{"compound": "HfTiNbN3", "space_group": "No. 156", "system": "(11-20) surface, film 9.3 angstroms in thickness", "method": "BEEF-vdW", "calculated VBM–CBM gap [eV]": 0.00}
{"compound": "GaAl2As3", "space_group": "No. 31", "system": "(010) surface, film 12.1 angstroms in thickness", "method": "mTASK", "calculated VBM–CBM gap [eV]": 1.88}
{"compound": "AuIn", "space_group": "No. 194", "method": "HSEsol", "calculated VBM–CBM gap [eV]": 0.00, "expt.": "AuIn (phase not stated): band gap 0 eV (a metal, no gap)"}
{"compound": "ordered In0.5Ga0.5S", "space_group": "No. 8", "method": "mBEEF", "calculated VBM–CBM gap [eV]": 2.05}
{"compound": "Cr", "space_group": "No. 223", "system": "(001) surface, film 6.2 angstroms in thickness", "method": "r²SCAN", "calculated VBM–CBM gap [eV]": 0.00, "expt.": "bulk Cr (bcc, Im-3m): band gap 0 eV (a metal, no gap)"}
{"compound": "ordered Bi2S1.5Se1.5", "space_group": "No. 26", "system": "(110) surface, film 7.8 angstroms in thickness", "method": "HSE", "calculated VBM–CBM gap [eV]": 1.76}
{"compound": "La2SeSO2", "space_group": "No. 36", "method": "HSE06@PBE", "calculated VBM–CBM gap [eV]": 1.75}
{"compound": "Mg5Ga2", "space_group": "No. 15", "system": "(001) surface, film 11.3 angstroms in thickness", "method": "HSE", "calculated VBM–CBM gap [eV]": 0.00}
{"compound": "PdAuIn2", "space_group": "No. 225", "method": "HSE", "calculated VBM–CBM gap [eV]": 0.00}
{"compound": "Y6In2N", "space_group": "No. 225", "system": "(111) surface, film 11.1 angstroms in thickness", "method": "r²SCAN", "calculated VBM–CBM gap [eV]": 0.00}
{"compound": "Al2SnSi3O11", "space_group": "No. 1", "method": "r2SCAN+D3(BJ)", "calculated VBM–CBM gap [eV]": 2.98}
{"compound": "PrCo2B2", "space_group": "No. 139", "method": "HSE", "calculated VBM–CBM gap [eV]": 0.00}
{"compound": "CoAu2CuSn4", "space_group": "No. 156", "method": "GGA-PBEsol", "calculated VBM–CBM gap [eV]": 0.00}
{"compound": "YbCuSb2", "space_group": "No. 129", "system": "(100) surface, film 12.9 angstroms in thickness", "method": "r²SCAN", "calculated VBM–CBM gap [eV]": 0.00}
{"compound": "AgInSn", "space_group": "R3m", "system": "(11-20) surface, 8.4 Å film", "method": "optB88-vdW", "calculated VBM–CBM gap [eV]": 0.00}
{"compound": "PdPt3Ge2", "space_group": "Pmc21", "system": "(110) surface, 9.9 Å film", "method": "EV93", "calculated VBM–CBM gap [eV]": 0.00}
{"compound": "ScYAsBi", "space_group": "R3m", "method": "GGA-PBEsol", "calculated VBM–CBM gap [eV]": 0.00}
{"compound": "PtNi2", "space_group": "No. 141", "system": "(001) surface, film 22.0 angstroms in thickness", "method": "HSE", "calculated VBM–CBM gap [eV]": 0.00}
{"compound": "CrSb3SeS7", "space_group": "No. 160", "method": "rev-vdW-DF2", "calculated VBM–CBM gap [eV]": 0.00}
{"compound": "In2GaTe2Se", "space_group": "Imm2", "system": "(100) surface, 4.2 Å film", "method": "HSE", "calculated VBM–CBM gap [eV]": 0.00}
{"compound": "Sr2Cu3O5", "space_group": "Cmmm", "system": "(100) surface, 7.8 Å film", "method": "HISS", "calculated VBM–CBM gap [eV]": 0.00}
{"compound": "YNi4ZnSn2", "space_group": "No. 166", "system": "(11-20) surface, film 8.4 angstroms in thickness", "method": "HSE", "calculated VBM–CBM gap [eV]": 0.00}
{"compound": "HfPdCu", "space_group": "No. 123", "system": "(110) surface, film 4.7 angstroms in thickness", "method": "r2SCAN+SOC", "calculated VBM–CBM gap [eV]": 0.00}
{"compound": "MgPb3S3Se", "space_group": "No. 8", "system": "(010) surface, film 8.2 angstroms in thickness", "method": "HSE", "calculated VBM–CBM gap [eV]": 2.17}